At the r2SCAN with HSE06 band edges level, Al substituting for Ge in TiGeO4 (space group Cmmm, No. 65) (remark: further charges may be stable) shows an unpaired electron number in the q = 0 state of 1 and an unpaired electron number in the q = -1 state of 0.00.